Within r²SCAN+D3(BJ), HfSn2Te6 (space group P-3m1) (-1% biaxial strain in the (0001) plane) is found to have a V/N of 31.8 A^3/atom.